According to TASK on r2SCAN geometries, α-Ga2O3 (R-3c) with Mo on 1.56% of the Ga sites (6.5×10²⁰ cm⁻³) (periodic array of neutral dopants, at the undoped r2SCAN lattice, no spin-orbit coupling) (remark: not checked against measurements) has a mean energy of the majority-spin Mo d level in the conduction band relative to the VBM of 7.02 eV, a bottom edge of the Mo d level (majority spin) in the CB relative to the VBM of 6.87 eV, a majority-spin Mo d band top in the conduction band, referenced to the valence band maximum of 7.26 eV, a majority-channel occupation of the conduction-band Mo d level of 0.0 % and a Mo site-projected fraction of the majority-channel Mo d-like CB states of 47 %.